We ran MACE-MPA-0 (machine-learned potential) on ZrHf2SiO8 in No. 21 and found that its average volume per atom is 13 Å³ per atom.
We ran SevenNet-0 (machine-learned potential) on RuZrPb2O6 in No. 25 and found that its average volume per atom is 14 Å³ per atom.